{"compound": "clean W(110) surface", "system": "N atom (bonded to 2 C and Zr) of intact adsorbed Zr(NMe2)4, coverage 0.88 × 10¹⁴ cm⁻²", "method": "RPBE ΔSCF on r²SCAN+rVV10 geometries", "remark": "not checked against measurements; at best metastable, as a reacted form is lower; the hole is probably overscreened in this small cell; a charge-transfer final state, so the main line may lie higher", "core-level N 1s binding-energy shift (relative to N bonded to 2 C and Zr in gaseous Zr(NMe2)4, after adding the adsorbate-free surface's work function) [eV]": 0.00}
{"compound": "clean TiN(100) slab", "system": "N atom (in C6H18N3Sn; bonded to 2 C and Sn, and to Ti of the surface; one of 3 alike) of the adsorbed product of the step Sn(NMe2)4 → Sn(NMe2)3* + NMe2*, coverage 0.86 × 10¹⁴ cm⁻²", "method": "PBEsol ΔSCF on r²SCAN+rVV10 geometries", "remark": "not checked against measurements; the product may have lower forms; the hole is probably overscreened in this small cell", "core-level N 1s binding-energy shift (relative to N bonded to 2 C and Sn in gaseous Sn(NMe2)4, after adding the adsorbate-free surface's work function) [eV]": -1.45}
{"compound": "Si₃N₄/Al₀.₂₅Ga₀.₇₅N (polar faces)", "system": "N atom (bonded to 1 N at 1.52 Å, 2 Si at 1.90 to 1.92 Å and 1 Ga at 2.13 Å; 0.0 Å from the defect's centre; 1.4 Å into the amorphous Si3N4 from the interface at the metal face (0001) of Al0.25Ga0.75N) at an N dangling bond (backed by two Si and one Ga) (charge +1; 1.4 Å into the amorphous Si3N4 from the interface at the metal face (0001) of Al0.25Ga0.75N) in a stack", "method": "HSE06 ΔSCF", "remark": "atoms' shifts narrowly missed their lab check; one small model of the interface; includes this model's interface dipole", "core-level N 1s binding-energy shift (relative to the mean line inside the Al0.25Ga0.75N without the defect) [eV]": 2.74}
{"compound": "orthorhombic Hf0.5Zr0.5O2 between TiN(111) electrodes with 5.6 more O per nm²", "system": "N atom (bonded to 6 Ti at 2.05 to 2.14 Å; 3.0 Å from the defect's centre; 1.1 Å into the electrode from the electrode's outer plane that the polarization points towards) at C on N's site (1.1 Å into the electrode from the electrode's outer plane that the polarization points towards) in a stack", "method": "PBEsol ΔSCF on r²SCAN geometries", "remark": "atoms' shifts narrowly missed their lab check; one small model of the interface; the oxide has a head-to-head domain wall", "core-level N 1s binding-energy shift (relative to the same atom without the defect) [eV]": -0.10, "initial-state part of the N 1s shift (relative to the same atom without the defect) [eV]": -0.07, "final-state (screening) part of the N 1s shift (relative to the same atom without the defect) [eV]": -0.03}
{"compound": "clean GaAs(110) slab", "system": "N atom (bonded to 2 C and Hf, and to Ga of the surface; one of 2 alike) of intact adsorbed Hf(NMe2)4, coverage 0.74 × 10¹⁴ cm⁻²", "method": "r²SCAN ΔSCF on r²SCAN+rVV10 geometries", "remark": "not checked against measurements", "core-level N 1s binding-energy shift (relative to N bonded to 2 C and Hf in gaseous Hf(NMe2)4) [eV]": 0.77, "initial-state part of the N 1s shift (relative to N bonded to 2 C and Hf in gaseous Hf(NMe2)4) [eV]": 2.47, "final-state (screening) part of the N 1s shift (relative to N bonded to 2 C and Hf in gaseous Hf(NMe2)4) [eV]": -1.70}
{"compound": "clean AlN(101̄0) slab", "system": "N atom (bonded to 2 C and Hf) of intact adsorbed Hf(NEtMe)4, coverage 0.59 × 10¹⁴ cm⁻²", "method": "r²SCAN ΔSCF on r²SCAN+rVV10 geometries", "remark": "not checked against measurements; partly dissociated, with a bond stretched by over 18%; at best metastable, as a reacted form is lower", "core-level N 1s binding-energy shift (relative to N bonded to 2 C and Hf in gaseous Hf(NEtMe)4) [eV]": 0.22, "initial-state part of the N 1s shift (relative to N bonded to 2 C and Hf in gaseous Hf(NEtMe)4) [eV]": 1.20, "final-state (screening) part of the N 1s shift (relative to N bonded to 2 C and Hf in gaseous Hf(NEtMe)4) [eV]": -0.98}
{"compound": "dried a-SiO₂ slab with a free OH coverage of 1.4 nm⁻² and strained Si exposed at the surface", "system": "N atom (bonded to 2 C and Zr; one of 2 alike) of intact adsorbed Zr(NMe2)4, coverage 0.69 × 10¹⁴ cm⁻²", "method": "PBEsol ΔSCF on r²SCAN+rVV10 geometries", "remark": "not checked against measurements; one small patch, and a learned potential made the glass; the surface is metastable, as it has a lower form", "core-level N 1s binding-energy shift (relative to N bonded to 2 C and Zr in gaseous Zr(NMe2)4) [eV]": 1.48}
{"compound": "clean Ge(100)-p(2×2) with buckled dimers", "system": "N atom (in H3N2; bonded to 2 H and N, and to Ge of the surface) of the adsorbed product of the step N2H4 → NHNH2* + H* (N2H4 dissociates at a bond to H), coverage 0.78 × 10¹⁴ cm⁻²", "method": "PBEsol ΔSCF on r²SCAN+rVV10 geometries", "remark": "not checked against measurements; the product may have lower forms", "core-level N 1s binding-energy shift (relative to N bonded to 2 H and N in gaseous N2H4) [eV]": -0.03}
{"compound": "Si₃N₄-on-silicon system with (111) substrate orientation", "system": "N atom (bonded to 3 Si at 1.76 to 1.80 Å; 5.1 Å from the defect's centre; 2.9 Å into the amorphous Si3N4 from the other interface) at an N vacancy (charge 0; spin moment 1 μB; 4.2 Å into the amorphous Si3N4 from the interface) in a stack", "method": "PBEsol ΔSCF on HSE06 geometries", "remark": "atoms' shifts narrowly missed their lab check; one small model of the interface; the mean of any spin-split line; atoms move off their sites", "core-level N 1s binding-energy shift (relative to the mean line inside the amorphous Si3N4 without the defect) [eV]": 0.11}
{"compound": "pristine β-Si₃N₄(0001)", "system": "N atom (bonded to 2 C and Zr, and to Si of the surface; one of 3 alike) of intact adsorbed Zr(NMe2)4, coverage 0.67 × 10¹⁴ cm⁻²", "method": "r²SCAN ΔSCF on r²SCAN+rVV10 geometries", "remark": "not checked against measurements; the surface is metastable, as it has a lower form; partly dissociated, with a bond stretched by over 18%", "core-level N 1s binding-energy shift (relative to N bonded to 2 C and Zr in gaseous Zr(NMe2)4) [eV]": 1.79, "initial-state part of the N 1s shift (relative to N bonded to 2 C and Zr in gaseous Zr(NMe2)4) [eV]": 2.74, "final-state (screening) part of the N 1s shift (relative to N bonded to 2 C and Zr in gaseous Zr(NMe2)4) [eV]": -0.95}
{"compound": "clean Ir(111) surface", "system": "N atom (in C2CoNO3; bonded to O and Co, and to Ir of the surface) of reacted Co(CO)3(NO) (split into C2CoNO3 (on Ir) and CO (on Ir)), coverage 0.98 × 10¹⁴ cm⁻²", "method": "RPBE ΔSCF on r²SCAN+rVV10 geometries", "remark": "not checked against measurements; other products may be lower", "core-level N 1s binding-energy shift (relative to N bonded to O and Co in gaseous Co(CO)3(NO), after adding the adsorbate-free surface's work function) [eV]": -2.70}
{"compound": "hydroxylated monoclinic HfO₂ (1̄11) facet with 2.3 terminal OH and 2.3 μ-OH groups per nm²", "system": "N atom (in C8H20N2OTa; bonded to C and Ta, and to Hf of the surface) of the adsorbed product of the step O-Ta(NtBu)(NEt2)2* + H2O → O-Ta(NtBu)(NEt2)(OH)* + HNEt2 (earlier: Ta(NtBu)(NEt2)3 binds at O-H and loses NEt2 as HNEt2), coverage 0.76 × 10¹⁴ cm⁻²", "method": "PBEsol ΔSCF on r²SCAN+rVV10 geometries", "remark": "not checked against measurements; the product may have lower forms", "core-level N 1s binding-energy shift (relative to N bonded to C and Ta in gaseous Ta(NtBu)(NEt2)3) [eV]": -0.10}
{"compound": "hydroxylated anatase TiO₂ (001) facet with 4.7 singly coordinated OH groups per nm²", "system": "N atom (bonded to 2 C and Hf, and to Ti of the surface; one of 2 alike) of intact adsorbed Hf(NMe2)4, coverage 0.78 × 10¹⁴ cm⁻²", "method": "r²SCAN ΔSCF on r²SCAN+rVV10 geometries", "remark": "not checked against measurements; the real surface's full reconstruction is left out; at best metastable, as a reacted form is lower", "core-level N 1s binding-energy shift (relative to N bonded to 2 C and Hf in gaseous Hf(NMe2)4) [eV]": 0.38, "initial-state part of the N 1s shift (relative to N bonded to 2 C and Hf in gaseous Hf(NMe2)4) [eV]": 1.84, "final-state (screening) part of the N 1s shift (relative to N bonded to 2 C and Hf in gaseous Hf(NMe2)4) [eV]": -1.46}
{"compound": "ordered Hf₀.₅Zr₀.₅O₂", "space_group": "Pc", "system": "nitrogen-for-oxygen substitution paired with a titanium-for-hafnium substitution (N_O–Ti_Hf), polar orthorhombic phase, Hf and Zr in alternate (001) planes, charge -1, on the O site with 2 Hf at 2.12 to 2.24 Å and 2 Zr at 2.15 to 2.26 Å, atom: N with 1 Ti at 1.90 Å, 2 Zr at 2.15 to 2.26 Å and 1 Hf at 2.23 Å, part of the defect", "method": "r²SCAN ΔSCF", "remark": "such values missed their lab check", "core-level N 1s binding-energy shift (relative to N on O's site at charge -1) [eV]": 0.28, "initial-state part of the N 1s shift (relative to N on O's site at charge -1) [eV]": 0.46, "final-state (screening) part of the N 1s shift (relative to N on O's site at charge -1) [eV]": -0.18}
{"compound": "clean Cu(111) surface", "system": "N atom (bonded to 3 C and Al) of intact adsorbed AlH3(NEtMe2), coverage 1.14 × 10¹⁴ cm⁻²", "method": "RPBE ΔSCF on r²SCAN+rVV10 geometries", "remark": "not checked against measurements; at best metastable, as a reacted form is lower; the hole is probably overscreened in this small cell", "core-level N 1s binding-energy shift (relative to N bonded to 3 C and Al in gaseous AlH3(NEtMe2), after adding the adsorbate-free surface's work function) [eV]": -0.36}
{"compound": "OH/H-terminated Si₀.₅Ge₀.₅(100) (OH on Si and H on Ge of each dimer, alternating sides along the row)", "system": "N atom (bonded to 2 C and Hf; one of 3 alike) of intact adsorbed Hf(NMe2)4, coverage 0.82 × 10¹⁴ cm⁻²", "method": "HSE06 ΔSCF on r²SCAN+rVV10 geometries", "remark": "not checked against measurements; one random arrangement of the alloy; at best metastable, as a reacted form is lower", "core-level N 1s binding-energy shift (relative to N bonded to 2 C and Hf in gaseous Hf(NMe2)4) [eV]": -0.61}
{"compound": "InGaZnO₄ (amorphous, 6.9 surface OH per nm²)", "system": "N atom (in a molecule with no bond to the surface; bonded to 2 C and Si; accepting an H bond from O) of intact adsorbed SiH3(NiPr2), coverage 0.86 × 10¹⁴ cm⁻²", "method": "r²SCAN ΔSCF on r²SCAN+rVV10 geometries", "remark": "not checked against measurements; one small patch, and a learned potential made the glass; the surface is metastable, as it has a lower form", "core-level N 1s binding-energy shift (relative to N bonded to 2 C and Si in gaseous SiH3(NiPr2)) [eV]": -0.29, "initial-state part of the N 1s shift (relative to N bonded to 2 C and Si in gaseous SiH3(NiPr2)) [eV]": 0.81, "final-state (screening) part of the N 1s shift (relative to N bonded to 2 C and Si in gaseous SiH3(NiPr2)) [eV]": -1.10}
{"compound": "c-boron nitride", "system": "nitrogen monovacancy paired with hydrogen at an interstitial site (V_N–Hᵢ), charge +2, atom: N with 4 B at 1.48 to 1.62 Å, 2.5 Å from the defect", "method": "r²SCAN ΔSCF", "remark": "such values missed their lab check; the H fills the vacancy", "core-level N 1s binding-energy shift (relative to the perfect crystal) [eV]": 1.59, "initial-state part of the N 1s shift (relative to the perfect crystal) [eV]": 1.66, "final-state (screening) part of the N 1s shift (relative to the perfect crystal) [eV]": -0.07}
{"compound": "Si₃N₄/GaN (polar faces)", "system": "N atom (bonded to 1 H at 1.01 Å and 3 Ga at 1.95 to 1.97 Å; bonded to the added H; 6.2 Å into the GaN from the interface at the N face (000-1) of GaN) at interstitial H (charge +1; 5.2 Å into the GaN from the interface at the N face (000-1) of GaN) in a stack", "method": "HSE06 ΔSCF", "remark": "atoms' shifts narrowly missed their lab check; one small model of the interface", "core-level N 1s binding-energy shift (relative to the same atom without the defect) [eV]": 1.31}
{"compound": "SiO₂ film on Si₃N₄", "system": "N atom (bonded to 3 Si at 1.77 to 1.81 Å; 4.6 Å from the defect's centre; 5.2 Å into the amorphous Si3N4 from the other interface) at an N vacancy (charge 0; spin moment 1 μB; 6.2 Å into the amorphous Si3N4 from the interface) in a stack", "method": "HSE06 ΔSCF", "remark": "atoms' shifts narrowly missed their lab check; one small model of the interface; the mean of any spin-split line", "core-level N 1s binding-energy shift (relative to the same atom without the defect) [eV]": 0.26}
{"compound": "clean C54-TiSi₂(001)", "system": "N atom (in C8H24N4Ta; bonded to 2 C and Ta; N-C 1.44 to 1.45 Å, N-Ta 2.03 Å) of reacted Ta(NMe2)5 (split into C8H24N4Ta (on Si and Ti) and C2H6N (on Ti)), coverage 0.64 × 10¹⁴ cm⁻²", "method": "r²SCAN ΔSCF on r²SCAN+rVV10 geometries", "remark": "not checked against measurements; the thin slab distorts; the surface is metastable, as it has a lower form; other products may be lower", "core-level N 1s binding-energy shift (relative to N bonded to 2 C and Ta in gaseous Ta(NMe2)5, a mean over 5 such atoms, after adding the adsorbate-free surface's work function) [eV]": -1.06, "initial-state part of the N 1s shift (relative to N bonded to 2 C and Ta in gaseous Ta(NMe2)5, a mean over 5 such atoms, after adding the adsorbate-free surface's work function) [eV]": 0.74, "final-state (screening) part of the N 1s shift (relative to N bonded to 2 C and Ta in gaseous Ta(NMe2)5, a mean over 5 such atoms, after adding the adsorbate-free surface's work function) [eV]": -1.80}
{"compound": "wurtzite GaN", "space_group": "P63mc", "system": "Cd on Ga's site next to F on N's site, charge +1, atom: N with 3 Ga at 1.89 to 1.92 Å and 1 Cd at 2.13 Å, 2.1 Å from the defect", "method": "PBEsol ΔSCF on r²SCAN geometries", "remark": "such values missed their lab check", "core-level N 1s binding-energy shift (relative to the perfect crystal) [eV]": -0.16}
{"compound": "TiN(001)/m-ZrO₂(010)/TiN(001) stack with 5.5 extra O atoms per nm²", "system": "N atom (bonded to 5 Ti at 2.05 to 2.12 Å; 2.2 Å from the defect's centre; 4.3 Å into the electrode from the electrode's other outer plane) at a Ti vacancy (4.3 Å into the electrode from the electrode's outer plane) in a stack", "method": "LAK ΔSCF on r²SCAN geometries", "remark": "atoms' shifts narrowly missed their lab check; one small model of the interface", "core-level N 1s binding-energy shift (relative to the same atom without the defect) [eV]": -0.63}
{"compound": "SiO₂/GaN (polar faces)", "system": "N atom (bonded to 1 Si at 1.77 Å and 3 Ga at 1.98 to 2.04 Å; bonded to the added Si; 1.4 Å into the GaN from the interface at the Ga face (0001) of GaN) at a Ga dangling bond (backed by three N) with Si in place of the Ga (charge +1; spin moment 1 μB; 0.8 Å into the GaN from the interface at the Ga face (0001) of GaN) in a stack", "method": "HSE06 ΔSCF", "remark": "atoms' shifts narrowly missed their lab check; one small model of the interface; the mean of any spin-split line", "core-level N 1s binding-energy shift (relative to the same atom without the defect) [eV]": 1.04}
{"compound": "cubic indium oxide", "system": "hafnium-for-indium substitution paired with a nitrogen-for-oxygen substitution (Hf_In–N_O), charge 0, on the In site with 6 O at 2.13 to 2.23 Å, atom: N with 1 Hf at 2.07 Å and 3 In at 2.13 to 2.20 Å, part of the defect", "method": "HSE06 ΔSCF on r²SCAN geometries", "remark": "such values missed their lab check", "core-level N 1s binding-energy shift (relative to N on O's site at charge -1) [eV]": 0.42}
{"compound": "bare NiSi(010), in the setting Pnma, whose b is the shortest axis", "system": "N atom (bonded to H, C and Si) of intact adsorbed SiH2(NHtBu)2, coverage 0.44 per nm²", "method": "r²SCAN ΔSCF on r²SCAN+rVV10 geometries", "remark": "not checked against measurements; the thin slab distorts; the surface is metastable, as it has a lower form", "core-level N 1s binding-energy shift (relative to N bonded to H, C and Si in gaseous SiH2(NHtBu)2, after adding the adsorbate-free surface's work function) [eV]": -0.24, "initial-state part of the N 1s shift (relative to N bonded to H, C and Si in gaseous SiH2(NHtBu)2, after adding the adsorbate-free surface's work function) [eV]": 1.62, "final-state (screening) part of the N 1s shift (relative to N bonded to H, C and Si in gaseous SiH2(NHtBu)2, after adding the adsorbate-free surface's work function) [eV]": -1.86}
{"compound": "hydroxylated (001) surface of monoclinic ZrO₂ with 7.5 bridging OH groups per nm²", "system": "N atom (in C8H26HfN4; bonded to 2 C and Hf; one of 2 alike) of reacted Hf(NMe2)4 (turned into C8H26HfN4 (with H2 from the slab, on O)), coverage 0.93 × 10¹⁴ cm⁻²", "method": "r²SCAN ΔSCF on r²SCAN+rVV10 geometries", "remark": "not checked against measurements; other products may be lower", "core-level N 1s binding-energy shift (relative to N bonded to 2 C and Hf in gaseous Hf(NMe2)4) [eV]": -0.31, "initial-state part of the N 1s shift (relative to N bonded to 2 C and Hf in gaseous Hf(NMe2)4) [eV]": 0.63, "final-state (screening) part of the N 1s shift (relative to N bonded to 2 C and Hf in gaseous Hf(NMe2)4) [eV]": -0.94}
{"compound": "clean Ru(0001) surface", "system": "N atom (bonded to 2 C and Zr) of intact adsorbed Zr(NEtMe)4, coverage 0.63 × 10¹⁴ cm⁻²", "method": "r²SCAN ΔSCF on r²SCAN+rVV10 geometries", "remark": "not checked against measurements; the hole is probably overscreened in this small cell; a charge-transfer final state, so the main line may lie higher", "core-level N 1s binding-energy shift (relative to N bonded to 2 C and Zr in gaseous Zr(NEtMe)4, after adding the adsorbate-free surface's work function) [eV]": 0.17, "final-state (screening) part of the N 1s shift (relative to N bonded to 2 C and Zr in gaseous Zr(NEtMe)4, after adding the adsorbate-free surface's work function) [eV]": -1.58}
{"compound": "Al₂SiO₅-on-GaN heterostructure with (0001) substrate orientation", "system": "N atom (bonded to 4 Ga at 1.90 to 2.00 Å; 2.3 Å from the defect's centre; 6.2 Å into the GaN from the interface at the N face (000-1) of GaN) at interstitial H (charge -1; 4.9 Å into the GaN from the interface at the N face (000-1) of GaN) in a stack", "method": "PBEsol ΔSCF on HSE06 geometries", "remark": "atoms' shifts narrowly missed their lab check; one small model of the interface", "core-level N 1s binding-energy shift (relative to the mean line inside the GaN without the defect) [eV]": -0.53, "initial-state part of the N 1s shift (relative to the mean line inside the GaN without the defect) [eV]": -0.49, "final-state (screening) part of the N 1s shift (relative to the mean line inside the GaN without the defect) [eV]": -0.04}